Crystal, System, Method, Isotropic part of the nitrogen-14 hyperfine tensor [MHz], Nitrogen-14 anisotropic hyperfine parameter (A∥ − a)/2 [MHz], C_Q(¹⁴N) [MHz], Spin density integrated over the atom's Voronoi cell [electrons]
AlN, "pair made of a sulfur substitutional on nitrogen and a titanium substitutional on aluminum, charge +1, spin 1/2, about Cs symmetry, nucleus: N with 3 Al at 1.86 to 1.88 Å and 1 Ti at 1.99 Å, 1.99 Å from the atom with the most spin, mean of 2 alike", DD-PBE0 on HSE06 geometries, -2.07, 1.45, -0.71, 0.027